DFT results

We ran r²SCAN on a neutral Mo vacancy defect (site 4 of 5) in W3Mo5N8 (space group Pm) (32 atoms per supercell) and found that its density of states within about 0.4 eV of the Fermi level is 0.337 states/eV per atom.